{"formula": "hexagonal BI3", "sg": "P63/mmc", "xc": "r2SCAN+D4, averaged at 300 K", "mean hole mass [mₑ]": 1.18}
{"formula": "orthorhombic In2Te3", "sg": "Pmmn", "xc": "r2SCAN+rVV10, averaged at 300 K", "mean hole mass [mₑ]": 0.57, "observed": "In2Te3 (α, F-43m): hole mass 1.23 m_e"}
{"formula": "orthorhombic Cd2AlSbSe2", "sg": "Imm2", "xc": "a calculation of effective masses (r2SCAN on HSE06's structure, without spin-orbit coupling)", "mean hole mass [mₑ]": 0.36, "density-of-states mass of the electrons [mₑ]": 0.11, "electron mass in the lightest direction [mₑ]": 0.11, "electron mass in the heaviest direction [mₑ]": 0.12, "electrons' distance to the next band at their edge [eV]": 1.92, "density-of-states mass of the holes [mₑ]": 0.97}
{"formula": "trigonal LiYS2", "sg": "P-3m1", "xc": "r2SCAN, averaged at 300 K", "mean hole mass [mₑ]": 0.80}
{"formula": "Ca3Sb2", "sg": "P-3m1", "xc": "r2SCAN, averaged at 300 K", "mean hole mass [mₑ]": 0.46}
{"formula": "trigonal Ca2GeAsCl5", "sg": "P3m1", "xc": "r2SCAN+rVV10, averaged at 300 K", "mean hole mass [mₑ]": 0.62}
{"formula": "PbSn2GeS4", "sg": "Pmc21", "xc": "r2SCAN, averaged at 300 K", "mean hole mass [mₑ]": 0.69}
{"formula": "Ta2NbN3S3", "sg": "Pmmn", "xc": "r2SCAN, averaged at 300 K", "mean hole mass [mₑ]": 0.29}
{"formula": "monoclinic BiNbO4", "sg": "P2/c", "xc": "a calculation of effective masses (r2SCAN on HSE06's structure, without spin-orbit coupling)", "mean hole mass [mₑ]": 0.89, "density-of-states mass of the electrons [mₑ]": 2.811, "electron mass in the lightest direction [mₑ]": 0.717, "electron mass in the heaviest direction [mₑ]": 3.476, "electrons' distance to the next band at their edge [eV]": 0.75, "density-of-states mass of the holes [mₑ]": 1.106}
{"formula": "triclinic NbS2Br2", "sg": "P-1", "xc": "r2SCAN+rVV10, averaged at 300 K", "mean hole mass [mₑ]": 2.87}
{"formula": "yellow TlI", "xc": "r2SCAN+rVV10, averaged at 300 K", "mean hole mass [mₑ]": 0.53}
{"formula": "RhBr3", "sg": "C2/m", "xc": "r2SCAN+rVV10, averaged at 300 K", "mean hole mass [mₑ]": 1.97}
{"formula": "rhombohedral Sn2P2Se6", "sg": "R-3", "xc": "r2SCAN+rVV10, averaged at 300 K", "mean hole mass [mₑ]": 0.55}
{"formula": "triclinic LaCd2SbO6", "sg": "P-1", "xc": "r2SCAN, averaged at 300 K", "mean hole mass [mₑ]": 1.81}
{"formula": "orthorhombic TlOH", "sg": "Cmc21", "xc": "a calculation of effective masses (r2SCAN on HSE06+D3's structure, without spin-orbit coupling)", "mean hole mass [mₑ]": 0.74, "density-of-states mass of the electrons [mₑ]": 1.10, "electron mass in the lightest direction [mₑ]": 0.34, "electron mass in the heaviest direction [mₑ]": 0.60, "electrons' distance to the next band at their edge [eV]": 0.80, "density-of-states mass of the holes [mₑ]": 1.16}
{"formula": "tetragonal BaMn2As2", "sg": "I4/mmm", "xc": "r2SCAN, averaged at 300 K", "mean hole mass [mₑ]": 0.95}